low-density a-InGaZnO<sub>4</sub> model with ρ = 4.75 g·cm⁻³, O atom (bonded to 2 In and 1 Zn; to 2 In and 2 Zn without the defect; 2.69 Å from the defect) at interstitial H (charge +1; as a hydroxyl; nearest metals Zn at 2.5 Å, Ga at 2.6 Å, Zn at 2.6 Å, In at 2.6 Å and In at 2.8 Å) by LAK on r2SCAN geometries (remark: such values missed their lab check; a learned potential made the glass) => quadrupole coupling C_Q of ¹⁷O 4.38 MHz
amorphous mixed oxide of indium, gallium and zinc in the atomic proportions 10:1:1, O atom (bonded to 4 In; 4.00 Å from the defect) at interstitial H (charge -1; as H on metal; nearest metals In at 2.0 Å, In at 2.0 Å, In at 2.5 Å, In at 3.0 Å and Zn at 3.1 Å) by r²SCAN (remark: such values missed their lab check; a learned potential made the glass; usually not the lowest form at this charge) => quadrupole coupling C_Q of ¹⁷O 4.02 MHz, field-gradient asymmetry η 0.33
amorphous mixed oxide of indium, gallium and zinc in the atomic proportions 1:3:2, O atom (bonded to 2 Ga and 1 Zn; 2.85 Å from the defect) at an O vacancy holding one H (charge -1; as H on metal; the missing O was bonded to 3 Ga; nearest metals Ga at 1.6 Å, Ga at 1.8 Å, Ga at 2.1 Å, Ga at 3.4 Å and Ga at 3.6 Å) by HSE06 on r2SCAN geometries (remark: such values missed their lab check; a learned potential made the glass; metals trap two of the electrons, and in HSE06 such forms are almost never as stable as charge +1) => quadrupole coupling C_Q of ¹⁷O 4.89 MHz
a-InZnO (In:Zn = 1:1), O atom (bonded to 4 Zn; 3.82 Å from the defect) at interstitial H (charge +1; as a hydroxyl; nearest metals Zn at 2.2 Å, Zn at 2.3 Å, In at 2.4 Å, Zn at 2.8 Å and In at 2.9 Å) by r²SCAN (remark: such values missed their lab check; a learned potential made the glass) => quadrupole coupling C_Q of ¹⁷O 2.72 MHz, field-gradient asymmetry η 0.21
amorphous In-Zn oxide (In:Zn = 2:1), O atom (neighbours Zn at 2.01 Å (which has 4 O), In at 2.11 Å (5 O), In at 2.11 Å (6 O); 2.48 Å from the defect) at an O vacancy holding one H (charge -1; as H on metal; the missing O was bonded to 3 In and 1 Zn; nearest metals Zn at 1.8 Å, In at 1.8 Å, In at 2.2 Å, Zn at 2.9 Å and In at 3.2 Å) by LAK on r2SCAN geometries (remark: such values missed their lab check; a learned potential made the glass; it may ionize in a larger cell; metals trap two of the electrons, and in HSE06 such forms are almost never as stable as charge +1; the sign means little, as η is near 1) => quadrupole coupling C_Q of ¹⁷O -3.60 MHz, field-gradient asymmetry η 0.93
amorphous mixed oxide of indium, gallium and zinc in the atomic proportions 2:2:1, O atom (bonded to 2 Ga and 2 Zn; 2.81 Å from the defect) at interstitial H (charge -1; as a hydroxyl; nearest metals Zn at 2.4 Å, In at 2.7 Å, In at 2.8 Å, Ga at 2.9 Å and In at 3.1 Å) by LAK on r2SCAN geometries (remark: such values missed their lab check; a learned potential made the glass; metals trap two of the electrons, and in HSE06 such forms are almost never as stable as charge +1) => quadrupole coupling C_Q of ¹⁷O 3.27 MHz
amorphous mixed oxide of indium, gallium and zinc in the atomic proportions 5:1:3, O atom (bonded to 2 In and 2 Zn; 2.67 Å from the defect) at an O vacancy holding two H (charge 0; as two H on metals; the missing O was bonded to 2 In and 1 Zn; nearest metals In at 2.1 Å, In at 2.1 Å, Zn at 2.2 Å, In at 3.2 Å and Zn at 3.2 Å) by HSE06 on r2SCAN geometries (remark: such values missed their lab check; a learned potential made the glass) => quadrupole coupling C_Q of ¹⁷O 3.36 MHz
amorphous In-Ga-Zn oxide (In:Ga:Zn = 4:1:1), O atom (bonded to 3 In; 3.76 Å from the defect) at an O vacancy holding one H (charge -1; as H on metal; the missing O was bonded to 3 In and 1 Zn; nearest metals Ga at 1.7 Å, In at 1.7 Å, In at 2.5 Å, In at 2.9 Å and Zn at 3.2 Å) by HSE06 on r2SCAN geometries (remark: such values missed their lab check; a learned potential made the glass; metals trap two of the electrons, and in HSE06 such forms are almost never as stable as charge +1) => quadrupole coupling C_Q of ¹⁷O 6.15 MHz
amorphous mixed oxide of indium, gallium and zinc in the atomic proportions 1:2:1, O atom (bonded to 1 In and 2 Ga; 3.18 Å from the defect) at an O vacancy holding one H (charge -1; as H on metal; the missing O was bonded to 3 Ga; nearest metals Ga at 1.4 Å, Zn at 2.0 Å, Ga at 2.3 Å, Zn at 3.0 Å and Ga at 3.2 Å) by r²SCAN (remark: such values missed their lab check; a learned potential made the glass; metals trap two of the electrons, and in HSE06 such forms are almost never as stable as charge +1) => quadrupole coupling C_Q of ¹⁷O 3.50 MHz, field-gradient asymmetry η 0.70
a-InGaO (In:Ga = 1:5), O atom (bonded to 1 In and 2 Ga at 1.85 to 2.16 Å), quenched sample no. 2, free of defects by LAK on r2SCAN geometries (remark: such values missed their lab check; a learned potential made the glass) => quadrupole coupling C_Q of ¹⁷O 5.29 MHz
a-InGaO (In:Ga = 3:1), O atom (bonded to 4 In at 2.06 to 2.20 Å), quenched sample no. 1, free of defects by LAK on r2SCAN geometries (remark: such values missed their lab check; a learned potential made the glass; the sign means little, as η is near 1) => quadrupole coupling C_Q of ¹⁷O -1.26 MHz
amorphous mixed oxide of indium, gallium and zinc in the atomic proportions 3:1:2, O atom (bonded to 4 In; 3.99 Å from the defect) at interstitial H (charge +1; as a hydroxyl; nearest metals Ga at 2.4 Å, In at 2.6 Å, In at 2.6 Å, Zn at 2.7 Å and In at 2.8 Å) by HSE06 on r2SCAN geometries (remark: such values missed their lab check; a learned potential made the glass) => quadrupole coupling C_Q of ¹⁷O 3.56 MHz